Calculated properties

Q: What does r2SCAN give for Mg3Rh2ZnIn3 (space group P-62m)?
A: The R at λ = 450 nm is 55 %, the R at λ = 550 nm is 57 %, the R at λ = 633 nm is 65 % and the R at λ = 650 nm is 66 %.